Calculated properties

Crystal; Symmetry; Theory; DOS within ~0.2 eV of EF [states/eV per atom]
rhombohedral Hf3Sb2; No. 166; r2SCAN+SOC; 0.722